Calculated properties

Formula & Space group & System & Method & Remark & Result & experimental value \\
\hline
TiTaCo₃Ag & R3m & - & HSE06 & - & magnetization M 1.15 μB/atom & - \\
Ti₅Pd₂NiSi₈ & Pm & -1% biaxial strain in the (001) plane & PBEsol & - & volume per atom 14.0 Å^3/atom & - \\
Ba2HfTaO6 & P4/mmm & +1% biaxial strain in the (110) plane & r²SCAN & - & strain perpendicular to the (110) plane -0.587 % & - \\
Zr3TaNb8 & R3m & +1% biaxial strain in the (10-10) plane & r2SCAN+D3(BJ) & - & theoretical band gap 0.00 eV & - \\
VCrFe4Pt18 & I4/mmm & -1.6% biaxial strain in the (001) plane & PBEsol & not the ground state & density of states N(E) averaged over approximately EF ± 0.4 eV 1.095 states/eV per atom; spin polarisation of the electronic states near the Fermi level -13.21 %; highest spin moment of any atom 3.306 μB; strain energy 8.635 meV per atom; average in-plane stress (σxx + σyy)/2 (tensile > 0) -6.140 GPa & - \\
In₂GaPBi₂ & I-4m2 & - & PET-OMAD-S (machine-learned potential) & - & volume per atom 31.3 Å^3/atom & - \\
Tl₂Sc₂As₂O & I4/mmm & - & SCAN+rVV10 & doubtful: it includes the strain energy of another functional's geometry & heat of formation -1.34 eV/atom & - \\
LiBiOSe & P4/nmm & - & HSE06 & - & theoretical band gap 1.98 eV & - \\
PdPt4 & C2/m & - & RPA@PBEsol & doubtful: it includes the strain energy of another functional's geometry & heat of formation -0.02 eV/atom & - \\
In₄Al₃N₂Sb₅ & R3m & - & PBEsol & - & density of states N(E) averaged over approximately EF ± 0.4 eV 0.156 states/eV per atom & - \\
TiIr & P4/mmm & -0.8% uniaxial strain along [110] & PBEsol+DMFT & - & theoretical band gap 0.00 eV & unstrained TiIr (phase not stated): band gap 0 eV (a metal, no gap) \\
LiNbS3 & Amm2 & - & PET-OMAD-S (machine-learned potential) & - & lowest zone-center optical phonon frequency (negative if imaginary) -129.4 1/cm & - \\
HfVMo₂N₄ & P3m1 & +1% biaxial strain in the (0001) plane & PBEsol+DMFT & - & largest lasting magnetic moment of any d shell in the paramagnetic regime 0.607 μB; largest unscreened (instantaneous) d-shell local moment 1.827 μB; quasiparticle mass renormalization 1.534 & - \\
In2Al4As3P3 & P3m1 & +1.5% biaxial strain in the (0001) plane, other dimensions held & revPBE0 & - & theoretical min. direct gap 2.511 eV & - \\
MoW₂Se₃Te₃ & P3m1 & - & LDA & - & heat of formation -0.11 eV/atom & - \\
Hg2Sn2S3Te & Cm & - & r²SCAN & - & volume per atom 26.9 Å^3/atom & - \\